Calculated properties

Q: What does HSE06 on r2SCAN geometries give for an extra Sn atom in amorphous SiO2 with one OH group to six Si (Fermi level at mid-gap) (remark: not checked against measurements; the glass is a bond-switching model; no lower charge was tried)?
A: The ground-state charge state is 0.00 e.

Task: estimate the DD-PBE0 on r2SCAN geometries result for an added Ir atom in a-SrTiO$_{3}$ (Fermi level in the centre of the gap) (remark: not checked against measurements; a learned potential made the glass).
Answer: ground-state charge state 1 e